## CuAu-ordered Ga0.5Al0.5N
PW91 results
electron effective mass: 0.25 m_e

## Ta2Al2Pb3BaO12 (I4mm, tetragonal)
PW91 results
remark: doubtful
electron effective mass: 0.42 m_e

## Zn3S2Se (P3m1, trigonal)
PBE+D3(BJ) results
electron effective mass: 0.14 m_e

## ordered Hf0.75Ti0.25O2 (Immm, orthorhombic)
DFT (PBE) results
remark: doubtful
electron effective mass: 1.41 m_e

## ordered In0.5Al1.5O3 (R3, rhombohedral), under biaxial strain of -0.75% in the (10-10) plane
DFT (PBE) results
electron effective mass: 0.35 m_e

## ordered CsSnCl1.5Br1.5 (Pmmm, orthorhombic)
DFT (PBE) results
electron effective mass: 0.13 m_e

## CuRb2SbCl6 (Fm-3m, cubic)
DFT (r2SCAN) results
electron effective mass: 0.37 m_e

## ordered SnS1.25Se0.75 (P3m1, trigonal), under biaxial strain of +1% in the (0001) plane
GLLB-SC results
electron effective mass: 0.36 m_e

## rutile-type zinc(II) fluoride
DFT (PBE) results
electron effective mass: 0.43 m_e

## Sn2OF2 (C2/m, monoclinic), uniaxial strain ∥ [001]: -2.25%
DFT (LDA) results
electron effective mass: 0.85 m_e

## Al2ScLaO6 (R32, rhombohedral)
DFT (PBE) results
electron effective mass: 2.11 m_e

## Hg3AsSe4I (P63mc), at 1.5 GPa
DFT (PBEsol) results
remark: doubtful: the k-points may have missed a band edge, or a crossing of bands
electron effective mass: 0.15 m_e

## Na3SbO4 (P-43n), +2% biaxial strain in the (111) plane, other dimensions held
DFT (r2SCAN) results
electron effective mass: 0.43 m_e

## ordered W0.25Mo0.75S2 (Pmm2, orthorhombic), under biaxial strain of -2% in the (010) plane
PBE+D3(BJ) results
remark: doubtful
electron effective mass: 0.66 m_e

## ordered Mg0.5Zn0.5O (Pm, monoclinic), under biaxial strain of +2% in the (010) plane
GLLB-SC results
electron effective mass: 0.36 m_e

## AlSc2YN4 (Cm, monoclinic), under biaxial strain of -1.5% in the (100) plane
DFT (r2SCAN) results
electron effective mass: 0.30 m_e

## ordered Mg0.75Cd0.25S (P-43m, cubic), biaxially strained by -4.5% in the (111) plane, cell otherwise fixed
DFT (PBEsol) results
electron effective mass: 0.24 m_e

## ordered Cd0.75Zn0.25S0.75Se0.25 (Pm, monoclinic), uniaxial strain ∥ [010]: +1.5%
GLLB-SC results
electron effective mass: 0.15 m_e

## orthorhombic magnesium germanium nitride (Pna2_1, orthorhombic), under biaxial strain of -0.75% in the (001) plane
TPSS results
electron effective mass: 0.23 m_e

## ZnCdTe2 (P3m1)
DFT (PBE) results
electron effective mass: 0.06 m_e

## tetragonal caesium perrhenate (I4_1/amd, tetragonal)
r2SCAN+rVV10 results
electron effective mass: 2.25 m_e

## Sr2AlNbO6 (P4/mmm), +1.5% uniaxial strain along [100]
DFT (PBEsol) results
remark: doubtful
electron effective mass: 0.40 m_e

## Ba2PbTiO6 (Fm-3m)
DFT (PBEsol) results
electron effective mass: 0.37 m_e

## Sr2HfTiO6 (P4/mmm), +3% uniaxial strain along [100], other dimensions held
DFT (PBEsol) results
electron effective mass: 0.63 m_e

## Na2Bi2S3Te (Cm)
GLLB-SC results
electron effective mass: 0.28 m_e

## Cs2NaBiF6 (Fm-3m)
DFT (LDA) results
electron effective mass: 1.26 m_e

## TaBiLaKO6 (P4mm, tetragonal)
AM05 results
electron effective mass: 0.38 m_e

## TaBiCd2O6 (R-3, rhombohedral), under biaxial strain of -2% in the (0001) plane
DFT (PBE) results
remark: doubtful
electron effective mass: 0.49 m_e

## Sc3InN4 (Cmmm)
DFT (LDA) results
electron effective mass: 0.29 m_e

## Be4CdSTe4 (Imm2, orthorhombic)
PBE+D3(BJ) results
remark: doubtful
electron effective mass: 0.40 m_e

## ordered Hf0.5Zr0.25Ti0.25O2 (Pmm2, orthorhombic), biaxially strained by +2% in the (001) plane, cell otherwise fixed
DFT (PBE) results
electron effective mass: 1.47 m_e

## Zn2MgO3 (P3m1, trigonal)
PBEsol+D3(BJ) results
electron effective mass: 0.24 m_e